Computed values

Crystal  Space group  Method  Lowest zone-center optical phonon frequency (negative if imaginary) [cm-1]
CuRuTi₂  P4/mmm  PET-OMat-S (machine-learned potential)  56.63
Y₄SeS₂  R-3m  LDA  69.43